First-principles data

Nd1 Sb1 Te1 (#129) by PBEsol => crystallographic density D$_x$ 7.56 g/cc, N(E$_F$) 0.22 per eV per atom
F8 Mn1 Sb1 (#5) by r²SCAN+U => crystallographic density D$_x$ 4.13 g/cc, formation energy with respect to competing phases 41 meV per atom
Co4 Fe2 Ga3 Ni1 (#166) by PBEsol => crystallographic density D$_x$ 9.03 g/cc, N(E$_F$) 0.33 per eV per atom
Cl6 Lu1 Y1 (#5) by r²SCAN+rVV10 => crystallographic density D$_x$ 3.40 g/cc, formation energy with respect to competing phases 10 meV per atom, cohesive energy E$_c$ 4.75 eV atom⁻¹
antiperovskite Ca$_3$PbO by r2SCAN => crystallographic density D$_x$ 5.04 g/cc, formation energy with respect to competing phases -47 meV per atom, cohesive energy E$_c$ 4.15 eV atom⁻¹
Br1 Cl4 Cs1 Hg4 (#12) by r²SCAN+rVV10 => crystallographic density D$_x$ 6.57 g/cc, formation energy with respect to competing phases 23 meV per atom, cohesive energy E$_c$ 2.03 eV atom⁻¹
Mg1 Ru2 U1 (#225) by PBE => crystallographic density D$_x$ 11.16 g/cc, formation energy with respect to competing phases 30 meV per atom, cohesive energy E$_c$ 5.50 eV atom⁻¹, N(E$_F$) 1.91 per eV per atom
B6 Eu1 (#221) by r2SCAN => crystallographic density D$_x$ 5.03 g/cc, formation energy with respect to competing phases -176 meV per atom, cohesive energy E$_c$ 6.17 eV atom⁻¹, N(E$_F$) 0.26 per eV per atom; vs experiment: density 4.94 g/cm³ (cubic, CsCl type)